DFT results

According to r2SCAN, an iron atom occupying an iridium lattice site in LiSr3IrO6 (space group R-3c) (1/4 substitution) has a density of states within about 0.4 eV of the Fermi level of 0.276 states/eV per atom, a spin polarisation near the Fermi level of -95.97 %, a net spin moment of the cell of 9 μB and a largest spin moment on one atom of 2.442 μB.
At the r2SCAN level, a film with its surfaces parallel to the (100) planes of Pt2AgZn2 (ca. 7 Å thick, in the ordered crystal's own setting, outermost Pt sites occupied by Ni) shows a work function of 4.30 eV.
At the HSE06 level, TiV (001) (space group P4/nmm) (12.9-Å-thick slab) shows a computed band gap of 0.00 eV.
According to r2SCAN, a film with its surfaces parallel to the (10-11) planes of MgZr2 (around 14 angstroms thick, outermost magnesium swapped out for calcium) has a computed band gap of 0.00 eV.